When a Cl atom (bonded to Al of the surface; one of 2 alike) of the adsorbed product of the step SiH2Cl* → SiH2* + Cl* (earlier: SiH2Cl2 dissociates at its bond to Cl) on adsorbate-free Al (111) facet (surface coverage 0.91 nm⁻²) is calculated with PBEsol ΔSCF on r2SCAN+rVV10 geometries (remark: its lab check passed, but had no case like this; the product may have lower forms), the core-level Cl 2p3/2 binding energy (from the Fermi level, calibrated to one measured line) is 198.17 eV.

When a Cl atom (in Cl2P; bonded to P, and to Hf of the surface) of reacted PCl3 (split into Cl2P (on Hf and O) and Cl (on Hf)) on hydroxyl-covered monoclinic HfO2(-111) with OH densities of 2.3 nm⁻² (terminal) and 2.3 nm⁻² (bridging) (surface coverage 0.76 nm⁻²) is calculated with HSE06 ΔSCF on r2SCAN+rVV10 geometries (remark: its lab check passed, but had no case like this; other products may be lower), the core-level Cl 2p3/2 binding energy (from the vacuum level of the adsorbate-free surface, calibrated to one measured line) is 204.26 eV.

We ran HSE06 ΔSCF on r2SCAN+rVV10 geometries on a Cl atom (bonded to 2 Zn of the surface; accepting an H bond from O) of reacted HCl (split into Cl (on Zn) and H (on O)) on hydroxylated wurtzite ZnO(0001), with 5.6 bridging OH per nm² (coverage 0.92 per nm²) (remark: its lab check passed, but had no case like this; the slab has an unscreened polarization field; the slab's own field lowers the top's lines by roughly 0.2 eV against the substrate's; other products may be lower) and found that its core-level Cl 2p3/2 binding energy (from the vacuum level of the adsorbate-free surface, calibrated to one measured line) is 201.87 eV.

We ran HSE06 ΔSCF on r2SCAN+rVV10 geometries on a Cl atom (bonded to Zr of the surface; one of 2 alike) of reacted PCl3 (split into ClP (on O) and 2 × Cl (on Zr)) on ZrO2(-111) (monoclinic, hydroxylated, bridging OH at 4.5 nm⁻²) (surface coverage 0.75 nm⁻²) (remark: its lab check passed, but had no case like this; other products may be lower) and found that its core-level Cl 2p3/2 binding energy (from the vacuum level of the adsorbate-free surface, calibrated to one measured line) is 202.09 eV.

We ran PBEsol ΔSCF on r2SCAN+rVV10 geometries on a Cl atom (bonded to W, and to 2 Rh of the surface; Cl-W 2.89 Å, Cl-surface Rh 2.43 to 2.45 Å) of intact adsorbed WOCl4 on adsorbate-free Rh (111) facet (surface coverage 1.01 nm⁻²) (remark: its lab check passed, but had no case like this; partly dissociated, with a bond stretched by over 18%; at best metastable, as a reacted form is lower) and found that its core-level Cl 2p3/2 binding energy (from the Fermi level, calibrated to one measured line) is 198.49 eV.

We ran HSE06 ΔSCF on r2SCAN+rVV10 geometries on a Cl atom (bonded to Al, and to Al of the surface; Cl-Al 2.56 Å, Cl-surface Al 2.21 Å) of intact adsorbed AlCl3 on F-covered AlN(0001) (3 F per 4 topmost Al) (surface coverage 1.00 nm⁻²) (remark: its lab check passed, but had no case like this; the slab has an unscreened polarization field; partly dissociated, with a bond stretched by over 18%; the slab's own field lowers the top's lines by roughly 0.55 eV against the substrate's; at best metastable, as a reacted form is lower; a bond of the surface opens) and found that its core-level Cl 2p3/2 binding energy (from the vacuum level of the adsorbate-free surface, calibrated to one measured line) is 205.31 eV.

When a Cl atom (in Cl2Si; bonded to Si; one of 2 alike) of reacted SiCl4 (split into Cl2Si (on N) and 2 × Cl (on Si)) on bare (10-10)-oriented β-Si3N4 surface (surface coverage 0.76 nm⁻²) is calculated with HSE06 ΔSCF on r2SCAN+rVV10 geometries (remark: its lab check passed, but had no case like this; other products may be lower), the core-level Cl 2p3/2 binding energy (from the vacuum level of the adsorbate-free surface, calibrated to one measured line) is 205.71 eV.

We ran HSE06 ΔSCF on r2SCAN+rVV10 geometries on a Cl atom (in Cl5Si2; bonded to Si; one of 5 alike) of the adsorbed product of the step Ge-H* + Si2Cl6 → Ge-Si(SiCl3)Cl2* + HCl (SiCl3 = trichlorosilyl) on H/Ge(100)-(2×1) (1 ML, one H per dimer atom) (surface coverage 0.78 nm⁻²) (remark: its lab check passed, but had no case like this; the product may have lower forms) and found that its core-level Cl 2p3/2 binding energy (from the vacuum level of the adsorbate-free surface, calibrated to one measured line) is 204.90 eV.